formula  case  theory  remark  result
interstitial Cu in amorphous ZrSiO4  charge +2, mean over cells' lowest sites  r²SCAN  this method missed its lab check; a learned potential made the glass  nearest-neighbour distance from Cu 1.84 Å
a-HfO2 with a surface OH coverage of 6.7 per nm²  reaction O-H* + Hf(OtBu)4 → O-Hf(OtBu)3* + tBuOH (Hf(OtBu)4 = tetrakis(tert-butoxo)hafnium) at a full inhibitor layer of aniline (bound by aniline + OH* → C6H6N* + H2O; 4.2 per nm²), 1.19 nm² cell  optB88-vdW//r2SCAN+rVV10  not checked against measurements; a surface atom is drawn up, over an unknown barrier; one patch of a glass that a learned potential made  ΔEr for forming the adsorbed products from the non-interacting reactants 0.59 eV
the reaction PF* → F* + P* on Mo/N-terminated β-Mo2N(001)  -  harmonic transition-state theory on optB88-vdW//rev-vdW-DF2  the same calculation in rev-vdW-DF2 missed its lab check on barriers; the saddle is mainly another motion than the bond's breaking  log10 of the rate constant of the forward reaction in s⁻¹ at 200 °C 8.3; log10 of the rate constant of the forward reaction in s⁻¹ at 300 °C 9.0; log10 of the rate constant of the forward reaction in s⁻¹ at 400 °C 9.5; base-10 logarithm of the per-site reverse rate constant in s⁻¹ at 300 °C and unit coverages -1.8
gas-phase dissociation InH(OMe)⁺ → In(OMe)⁺ + H  -  ωB97M-V//ωB97X-D3(BJ)  not checked against measurements  dissociation energy (T = 0 K) 2.17 eV